| crystal | space group | case | method | remark | E<sub>surf</sub> [J m⁻²] | expt. |
|---|---|---|---|---|---|---|
| zinc-blende GaP | F-43m | (110) surface, 7.7 Å film | PBEsol+D3(BJ) | - | 1.14 | surface energy = 1.9 J/m² (zinc-blende, (110) face) |
| Al<sub>5</sub>V<sub>2</sub> | P4/mbm | (100) slab, 13.4 Å film | GGA-PBE | doubtful: it includes the strain energy of another functional's geometry | 1.94 | - |
| MnSi<sub>2</sub> | I4/mcm | (101) slab, 5.4 Å film | GGA-PBE | doubtful | 1.68 | - |
| Al<sub>4</sub>ZnNi | I422 | (100) slab, 12.1 Å film | MACE-MPA-0 (machine-learned potential) | - | 0.99 | - |
| C54 TiSi<sub>2</sub> | Fddd | (100) slab, 6.0 Å film | LDA | doubtful: it includes the strain energy of another functional's geometry | 2.49 | - |
| Co3Cu2 | Immm | (001) surface, 12.6 Å film | MEAM (force field) | - | 1.54 | - |
| IrMn<sub>3</sub> | P6<sub>3</sub>/mmc | (0001) slab, 5.9 Å film | r²SCAN | doubtful | 3.05 | - |
| Ga<sub>2</sub>Ta<sub>3</sub> | P4/mbm | (100) slab, 3.4 Å film | GGA-PBE | doubtful: it includes the strain energy of another functional's geometry | 2.49 | - |
| Hf<sub>4</sub>CN | Cmmm | (100) slab, 15.2 Å film | GGA-PBE | - | 2.35 | - |
| corundum-type In2O3 | R-3c | (0001) surface, 9.7 Å film | GGA-PBEsol | - | 1.20 | - |
| Ni<sub>2</sub>Pd<sub>4</sub>Si<sub>3</sub> | Amm2 | (010) slab, 5.3 Å film | MACE-MPA-0 (machine-learned potential) | - | 1.69 | - |
| TiNbO4 | I-4m2 | (100) surface, 3.9 Å film | CHGNet 0.3.0 (machine-learned potential) | - | 0.44 | - |
| TiZrGe<sub>2</sub> | Amm2 | (010) slab, 7.7 Å film | GGA-PBE | - | 1.50 | - |
| InSc<sub>3</sub>YN<sub>5</sub> | I4mm | (110) slab, 6.9 Å film | PET-OMat-S+D3(BJ) (machine-learned potential) | - | 1.39 | - |
| wurtzite ZnS | P63mc | (10-10) surface, 13.1 Å film | PET-MAD-S 1.6 (machine-learned potential) | - | 0.50 | - |
| NiTiSi<sub>2</sub> | Pmn2<sub>1</sub> | (100) slab, 3.8 Å film | LDA | doubtful: it includes the strain energy of another functional's geometry | 1.87 | - |
| NiCoSi<sub>2</sub> | Pmc2<sub>1</sub> | (010) slab, 11.6 Å film | GGA-PBE | - | 2.91 | - |
| Al<sub>5</sub>As<sub>4</sub>Sb | R3m | (11-20) slab, 8.2 Å film | r²SCAN | doubtful: it includes the strain energy of another functional's geometry | 0.75 | - |
| NaCl-type YbS | - | (001) slab, 17.0 Å film | PBE+D3(BJ) | doubtful: it includes the strain energy of another functional's geometry | 0.83 | - |
| TiV4Si3 | I4/mcm | (101) surface, 10.6 Å film | r²SCAN | doubtful: it includes the strain energy of another functional's geometry | 2.17 | - |
| AlGaNP | P3m1 | (11-20) slab, 7.0 Å film | r²SCAN | doubtful: it includes the strain energy of another functional's geometry | 0.53 | - |
| NbYO<sub>4</sub> | P2<sub>1</sub> | (100) slab, 5.1 Å film | GGA-PBEsol | - | 0.99 | - |
| AlGaNAs | R3m | (11-20) slab, 5.4 Å film | GGA-PBE | - | 0.46 | - |
| Ge2STe | Cm | (010) surface, 4.0 Å film | GGA-PBE | - | 0.16 | - |